DFT results

compound; system; theory; remark; result
clean (111) surface of Cu2O; "surface Cu atom (bonded to 2 O; 0.7 Å below the surface's top heavy atom; one of 12 alike)"; r2SCAN on r2SCAN+rVV10 geometries; "another termination may be more stable; the surface is metastable, as it has a lower form"; "net Bader charge of the copper atom in the ground state 0.60 e; max–min spread in initial-state Cu 2p3/2 chemical shifts among like atoms 0.54 eV"
bare TiN(100); "reaction Ru(EtCp)2 → C14H17Ru* + H* (by C-H scission, on the surface's metal atoms; Ru(EtCp)2 = bis(ethylcyclopentadienyl)ruthenium) at a full inhibitor layer of acetylacetone (enol) (bound by Hacac → C5H7O2* + ½ H2; 3.4 per nm²), less one molecule per cell,, 1.78 nm² cell, gas at 10 Pa"; transition-state theory on rev-vdW-DF2//r2SCAN+rVV10; "not checked against measurements; a product has no bond to the surface, and might desorb; its electronic state is in doubt; with estimated vibrations"; lg(k_rev/s⁻¹), T = 250 °C 9.1
initially bare amorphous InGaZnO4, after adsorbing 12.0 HCl per nm²; 1.16 nm² cell; r2SCAN+rVV10; "a rebuilt layer, which a real surface needn't reach; one patch of a glass that a learned potential made"; "average Bader charge before modification on lifted surface Zn bonded to 4 added Cl 1.28 e; final mean Bader charge on lifted surface Zn with 4 bonds to added Cl 1.18 e"
amorphous Ga2O3; "O atom (bonded to 3 Ga; 3.04 Å from the defect) at interstitial H (charge -1; as a hydroxyl; nearest metals Ga at 2.4 Å, Ga at 2.7 Å, Ga at 2.8 Å, Ga at 2.9 Å and Ga at 3.1 Å)"; HSE06 on r2SCAN geometries; "such values missed their lab check; a learned potential made the glass; metals trap two of the electrons, and in HSE06 such forms are almost never as stable as charge +1"; oxygen-17 quadrupolar coupling C_Q 5.33 MHz